First-principles data

formula; symmetry; system; functional; remark; result
chalcostibite copper antimony disulfide; -; titanium dopant on a copper site (TiCu), 1 out of 8; DFT-LDA; doubtful; "net spin moment of the cell 0.078 μB; largest spin moment on one atom 0.062 μB"
MnZnF4; Pnc2; neutral fluorine-site vacancy (VF) (next to 1 Mn and 2 Zn), 24-atom host supercell; r2SCAN+rVV10; not the ground state; "net spin moment of the cell 19 μB; largest spin moment on one atom 4.420 μB"
TaVO5; Pnma; molybdenum dopant on a vanadium site (Mo_{V}), 1 out of 4; DFT (PBEsol); doubtful; "net spin moment of the cell 0.107 μB; largest spin moment on one atom 0.053 μB"
K7TaAs4; Pmn2_1; neutral arsenic-site vacancy (VAs) (8-fold site), 24-atom host supercell; DFT-LDA; -; "net spin moment of the cell 1 μB; largest spin moment on one atom 0.278 μB"
ruthenium diselenide; Pa-3; neutral antisite ruthenium on the selenium sublattice (RuSe), 24-atom host supercell; LAK; -; "net spin moment of the cell 2 μB; largest spin moment on one atom 1.435 μB"
ordered Sr0.75Ca0.25FeO3; Amm2; neutral strontium-site vacancy (VSr) (site 1 of 3), 40-atom host supercell; HISS; doubtful; net spin moment of the cell 30 μB
B1 strontium sulfide; -; neutral strontium-site vacancy (VSr), 32-atom host supercell; r2SCAN+D3(BJ)-ATM; doubtful: the moment doesn't fit the electron count, so bands are partly filled on this k-mesh; "net spin moment of the cell 1.778 μB; largest spin moment on one atom 0.210 μB"
zircon gadolinium vanadate; -; barium dopant on a gadolinium site (Ba_{Gd}), 1 out of 6; DFT (r2SCAN); -; "net spin moment of the cell 34 μB; largest spin moment on one atom 6.940 μB"
In6Se5S; P3m1; cadmium dopant on an indium site (CdIn) (site 2 of 6), 1 out of 18; DFT-LDA; doubtful; "net spin moment of the cell 0.238 μB; largest spin moment on one atom 0.025 μB"
RbAlS2; Ama2; iodine dopant on a sulfur site (IS) (5-fold site), 1 out of 16; DFT (r2SCAN); -; "net spin moment of the cell 1 μB; largest spin moment on one atom 0.138 μB"
ZnGeO3; Pnma; B substituting for Ge, 1 in 8; PBEsol+SOC; -; "net spin moment of the cell 1 μB; largest spin moment on one atom 0.406 μB; largest orbital moment on one atom, in size 0.001 μB"
FrCdCl3; Pm-3m; lithium dopant on a cadmium site (LiCd), 1 out of 8; DFT (r2SCAN); doubtful; net spin moment of the cell 1 μB
Ga2PbBr6; R3; germanium dopant on a gallium site (GeGa) (site 1 of 2), 1 out of 8; r2SCAN+D3(BJ); -; "net spin moment of the cell 1 μB; largest spin moment on one atom 0.256 μB"
Y6RuI10; P-1; neutral antisite ruthenium on the iodine sublattice (RuI) (site 2 of 5), 34-atom host supercell; r2SCAN50; -; "net spin moment of the cell 3 μB; largest spin moment on one atom 0.768 μB"
potassium manganese fluoride; Pnma; oxygen dopant on a fluorine site (OF) (3-fold site), 4.17% O-doped; DFT (PBEsol); not the ground state; "net spin moment of the cell 39 μB; largest spin moment on one atom 4.298 μB"
Ga3AlSiO8; Cm; phosphorus dopant on an oxygen site (PO) (site 6 of 8), 1 out of 16; DFT (r2SCAN); -; "net spin moment of the cell 1 μB; largest spin moment on one atom 0.433 μB"
SrCuTeF; P4/nmm; antimony dopant on a tellurium site (SbTe), 1 out of 8; TM; doubtful; "net spin moment of the cell 0.334 μB; largest spin moment on one atom 0.044 μB"
Cd6S4SeTe; P1; Mn substituting for Cd (next to 2 S, 1 Se and 1 Te), 1 in 12; DFT (PBEsol); -; "net spin moment of the cell 5 μB; largest spin moment on one atom 4.137 μB"
lambda-manganese dioxide; -; antimony dopant on a manganese site (SbMn), 1 out of 8; DFT-LDA; not the ground state; "net spin moment of the cell 20 μB; largest spin moment on one atom 2.871 μB"
Ta2O5; Cmmm; Ru substituting for Ta, 1 in 8; r2SCAN+rVV10; -; net spin moment of the cell 3 μB
Cs2SnBrI3; Immm; neutral tin-site vacancy (VSn), 35-atom host supercell; hybrid DFT (HSE06); doubtful; net spin moment of the cell 0.000 μB
ordered AlTa0.5Nb0.5O4; Cm; neutral aluminum-site vacancy (VAl) (site 1 of 2), 36-atom host supercell; r2SCAN+rVV10; -; "net spin moment of the cell 3 μB; largest spin moment on one atom 0.717 μB"
Ba2WO5; Pnma; Co substituting for W, 1 in 4; DFT (r2SCAN); -; "net spin moment of the cell 3 μB; largest spin moment on one atom 1.658 μB"
Mg2TaN3; C2/m; molybdenum dopant on a tantalum site (MoTa), 1 out of 6; TM; -; net spin moment of the cell 1 μB